Simulation summary

Compound	Symmetry	Case	Functional	Remark	M_tot per cell [μ_B]	Maximum spin magnetic moment on a single atom [μ_B]
Al2PAs	P3m1	neutral H at an interstitial site (H_i), simulation box of 48 atoms	PBEsol	doubtful	0.111	0.010
Al2HgSe4	I4_1/amd	neutral Hg-on-Al antisite (HgAl), simulation box of 28 atoms	PBE	doubtful	0.448	0.062
SnSi7	P-43m	neutral Sn vacancy, 32-atom cell	PBE	doubtful: the moment doesn't fit the electron count, so bands are partly filled on this k-mesh	0.665	0.040
L12 Ni3Mn	-	neutral C at an interstitial site (C_i), simulation box of 32 atoms	PBE	-	37.85	3.334
SnGeO4	Cmmm	substitutional N impurity at the O site (NO) (next to 2 Ge and 1 Sn), 1/16 substitution	PBEsol	-	1	0.586
BaPbTi2O6	Imm2	Fe substituting for Ti, 25% Fe	PBE+U	-	4	3.368
theta-Al2O3	C2/m	N substituting for O (site 2 of 3), 8.33% N	PBEsol	-	0.999	0.525
GeSiO4	Cmmm	N substituting for O (next to 1 Ge and 2 Si), under +2% of biaxial strain in the (001) plane ({001} on the underlying tetragonal axes), 25% N	PBE+SOC	-	1	0.600